Crystal	Space group	Functional	Formation energy referenced to the Fmm2 phases of Ga3AlP2As2 and In3AlP2As2 [meV atom⁻¹]
In2GaAlP2As2	C2	vdW-DF2	3.526